Calculated properties

ScRuZn2 (I4/mmm) by PET-OMAD-S (machine-learned potential) → G_VRH 51.67 GPa, Hill-averaged Young's modulus 137.1 GPa, elastic stiffness c11 170.7 GPa, elastic stiffness c12 125.3 GPa, elastic stiffness c13 103.3 GPa, elastic stiffness c33 182.8 GPa